First-principles data

Cr2Ni9Sn (P4/mmm, #123); DFT-r2SCAN; volume-specific absorption cross-section σ_abs/V of a small sphere in H₂O (400–700 nm) 13 μm²/μm³; volume-specific absorption cross-section σ_abs/V of a small sphere in H₂O (700–1350 nm) 3.2 μm²/μm³
Zr3SiC2 (P63/mmc, #194); DFT-r2SCAN; volume-specific absorption cross-section σ_abs/V of a small sphere in H₂O (400–700 nm) 15 μm²/μm³; volume-specific absorption cross-section σ_abs/V of a small sphere in H₂O (700–1350 nm) 5.1 μm²/μm³
TiPdPt (Pnma, #62); DFT-r2SCAN; volume-specific absorption cross-section σ_abs/V of a small sphere in H₂O (400–700 nm) 9.6 μm²/μm³; volume-specific absorption cross-section σ_abs/V of a small sphere in H₂O (700–1350 nm) 3.8 μm²/μm³
AgZn4Al (C2/c, #15); DFT-r2SCAN; volume-specific absorption cross-section σ_abs/V of a small sphere in H₂O (400–700 nm) 6.4 μm²/μm³; volume-specific absorption cross-section σ_abs/V of a small sphere in H₂O (700–1350 nm) 3.0 μm²/μm³
SrCa6Sn3N2 (Cmmm, #65); DFT-r2SCAN; volume-specific absorption cross-section σ_abs/V of a small sphere in H₂O (400–700 nm) 13 μm²/μm³; volume-specific absorption cross-section σ_abs/V of a small sphere in H₂O (700–1350 nm) 3.8 μm²/μm³
SrRhBi (Pnma, #62); r²SCAN+rVV10; volume-specific absorption cross-section σ_abs/V of a small sphere in H₂O (400–700 nm) 21 μm²/μm³; volume-specific absorption cross-section σ_abs/V of a small sphere in H₂O (700–1350 nm) 10 μm²/μm³
SrCu4Sb2 (R-3m); DFT-r2SCAN; volume-specific absorption cross-section σ_abs/V of a small sphere in H₂O (400–700 nm) 13 μm²/μm³; volume-specific absorption cross-section σ_abs/V of a small sphere in H₂O (700–1350 nm) 5.6 μm²/μm³
ScZn12 (I4/mmm, #139); DFT-r2SCAN; volume-specific absorption cross-section σ_abs/V of a small sphere in H₂O (400–700 nm) 7.9 μm²/μm³; volume-specific absorption cross-section σ_abs/V of a small sphere in H₂O (700–1350 nm) 4.1 μm²/μm³
Ba3Ag2In4 (C2/m, #12); DFT-r2SCAN; volume-specific absorption cross-section σ_abs/V of a small sphere in H₂O (400–700 nm) 23 μm²/μm³; volume-specific absorption cross-section σ_abs/V of a small sphere in H₂O (700–1350 nm) 5.3 μm²/μm³
ordered Ta0.5Nb2.5W2 (P4/mmm, #123); DFT-r2SCAN; volume-specific absorption cross-section σ_abs/V of a small sphere in H₂O (400–700 nm) 12 μm²/μm³; volume-specific absorption cross-section σ_abs/V of a small sphere in H₂O (700–1350 nm) 4.6 μm²/μm³
YCo2GeP (I4mm, #107); DFT-r2SCAN; volume-specific absorption cross-section σ_abs/V of a small sphere in H₂O (400–700 nm) 16 μm²/μm³; volume-specific absorption cross-section σ_abs/V of a small sphere in H₂O (700–1350 nm) 9.0 μm²/μm³
NdMnGeH (P4/nmm, #129); DFT-r2SCAN; volume-specific absorption cross-section σ_abs/V of a small sphere in H₂O (400–700 nm) 14 μm²/μm³; volume-specific absorption cross-section σ_abs/V of a small sphere in H₂O (700–1350 nm) 3.6 μm²/μm³
Ba2AgAs3 (Fmmm); r²SCAN+rVV10; volume-specific absorption cross-section σ_abs/V of a small sphere in H₂O (400–700 nm) 13 μm²/μm³; volume-specific absorption cross-section σ_abs/V of a small sphere in H₂O (700–1350 nm) 5.3 μm²/μm³
Sc10RuAl3 (P63/mmc, #194); DFT-r2SCAN; volume-specific absorption cross-section σ_abs/V of a small sphere in H₂O (400–700 nm) 19 μm²/μm³; volume-specific absorption cross-section σ_abs/V of a small sphere in H₂O (700–1350 nm) 5.0 μm²/μm³
Mg2IrZn (Pmmn, #59); DFT-r2SCAN; volume-specific absorption cross-section σ_abs/V of a small sphere in H₂O (400–700 nm) 18 μm²/μm³; volume-specific absorption cross-section σ_abs/V of a small sphere in H₂O (700–1350 nm) 4.8 μm²/μm³
NbVCAs (P63mc, #186); DFT-r2SCAN; volume-specific absorption cross-section σ_abs/V of a small sphere in H₂O (400–700 nm) 14 μm²/μm³; volume-specific absorption cross-section σ_abs/V of a small sphere in H₂O (700–1350 nm) 4.7 μm²/μm³
Ta2NiIr (P4/mmm, #123); DFT-r2SCAN; volume-specific absorption cross-section σ_abs/V of a small sphere in H₂O (400–700 nm) 11 μm²/μm³; volume-specific absorption cross-section σ_abs/V of a small sphere in H₂O (700–1350 nm) 4.7 μm²/μm³
ZrVIr (Amm2, #38); DFT-r2SCAN; volume-specific absorption cross-section σ_abs/V of a small sphere in H₂O (400–700 nm) 11 μm²/μm³; volume-specific absorption cross-section σ_abs/V of a small sphere in H₂O (700–1350 nm) 3.5 μm²/μm³
Ba2In6Sn3 (P-62m, #189); DFT-r2SCAN; volume-specific absorption cross-section σ_abs/V of a small sphere in H₂O (400–700 nm) 12 μm²/μm³; volume-specific absorption cross-section σ_abs/V of a small sphere in H₂O (700–1350 nm) 3.9 μm²/μm³
NdRh2Si2 (I4/mmm, #139); DFT-r2SCAN; volume-specific absorption cross-section σ_abs/V of a small sphere in H₂O (400–700 nm) 21 μm²/μm³; volume-specific absorption cross-section σ_abs/V of a small sphere in H₂O (700–1350 nm) 5.3 μm²/μm³
YPtSn3 (I4mm, #107); DFT-r2SCAN; volume-specific absorption cross-section σ_abs/V of a small sphere in H₂O (400–700 nm) 11 μm²/μm³; volume-specific absorption cross-section σ_abs/V of a small sphere in H₂O (700–1350 nm) 3.4 μm²/μm³
CaScP (I4/mmm); DFT-r2SCAN; volume-specific absorption cross-section σ_abs/V of a small sphere in H₂O (400–700 nm) 8.7 μm²/μm³; volume-specific absorption cross-section σ_abs/V of a small sphere in H₂O (700–1350 nm) 11 μm²/μm³
ScPdAgAl (F-43m, #216); DFT-r2SCAN; volume-specific absorption cross-section σ_abs/V of a small sphere in H₂O (400–700 nm) 25 μm²/μm³; volume-specific absorption cross-section σ_abs/V of a small sphere in H₂O (700–1350 nm) 5.4 μm²/μm³
Ba2PtGe (P21/m, #11); DFT-r2SCAN; volume-specific absorption cross-section σ_abs/V of a small sphere in H₂O (400–700 nm) 17 μm²/μm³; volume-specific absorption cross-section σ_abs/V of a small sphere in H₂O (700–1350 nm) 5.7 μm²/μm³
Li9Ge4 (Cmcm, #63); DFT-r2SCAN; volume-specific absorption cross-section σ_abs/V of a small sphere in H₂O (400–700 nm) 17 μm²/μm³; volume-specific absorption cross-section σ_abs/V of a small sphere in H₂O (700–1350 nm) 13 μm²/μm³
Y2TaPt9 (P4/mmm, #123); DFT-r2SCAN; volume-specific absorption cross-section σ_abs/V of a small sphere in H₂O (400–700 nm) 7.5 μm²/μm³; volume-specific absorption cross-section σ_abs/V of a small sphere in H₂O (700–1350 nm) 2.4 μm²/μm³
Y2Pd7Al12 (P-6, #174); DFT-r2SCAN; volume-specific absorption cross-section σ_abs/V of a small sphere in H₂O (400–700 nm) 16 μm²/μm³; volume-specific absorption cross-section σ_abs/V of a small sphere in H₂O (700–1350 nm) 5.2 μm²/μm³
LiPd2Sn (Fm-3m, #225); DFT-r2SCAN; volume-specific absorption cross-section σ_abs/V of a small sphere in H₂O (400–700 nm) 40 μm²/μm³; volume-specific absorption cross-section σ_abs/V of a small sphere in H₂O (700–1350 nm) 2.1 μm²/μm³
Pd8AuBi2 (C2/m); DFT-r2SCAN; volume-specific absorption cross-section σ_abs/V of a small sphere in H₂O (400–700 nm) 17 μm²/μm³; volume-specific absorption cross-section σ_abs/V of a small sphere in H₂O (700–1350 nm) 4.4 μm²/μm³
La3NiGa5 (P-62m, #189); DFT-r2SCAN; volume-specific absorption cross-section σ_abs/V of a small sphere in H₂O (400–700 nm) 12 μm²/μm³; volume-specific absorption cross-section σ_abs/V of a small sphere in H₂O (700–1350 nm) 4.0 μm²/μm³
ScAl3 (R-3m, #166); DFT-r2SCAN; volume-specific absorption cross-section σ_abs/V of a small sphere in H₂O (400–700 nm) 11 μm²/μm³; volume-specific absorption cross-section σ_abs/V of a small sphere in H₂O (700–1350 nm) 4.0 μm²/μm³
ZrTiFe (Imma, #74); DFT-r2SCAN; volume-specific absorption cross-section σ_abs/V of a small sphere in H₂O (400–700 nm) 14 μm²/μm³; volume-specific absorption cross-section σ_abs/V of a small sphere in H₂O (700–1350 nm) 4.0 μm²/μm³